Q: What does r²SCAN give for an O atom (neighbours Zn at 1.96 Å (which has 4 O), Zn at 1.99 Å (5 O), In at 2.08 Å (4 O), Zn at 2.16 Å (4 O); 3.14 Å from the defect) at an O vacancy holding one H (charge +1; as H on metal; the missing O was bonded to 2 In and 1 Ga; nearest metals Ga at 1.5 Å, In at 2.2 Å, In at 2.7 Å, Ga at 3.5 Å and Ga at 3.6 Å) in amorphous InGaZnO4 cooled from the melt at 270 K/ps (remark: not checked against measurements; a learned potential made the glass; without the cell's charged background, about 0.2 eV higher per unit of positive charge; with the core hole its sign may differ)?
A: The initial-state chemical shift of the O 1s binding energy from its mean in the defect-free film is -0.09 eV and the initial-state O 1s core-level shift (CLS) from the same atom's binding energy in the pristine structure is 0.70 eV.